{"formula": "β-Si3N4", "sg": "P63/m", "case": "vacancy of N, in its lowest form at each charge", "xc": "hybrid DFT (HSE06)", "remark": "the supercell may bias an open shell's anisotropy; it may have changed its form; not checked against measurements", "E_form(ε = +1%) − E_form(ε = 0), uniaxial σ ∥ [100], q = 0, lowest-energy orientation [meV]": -90}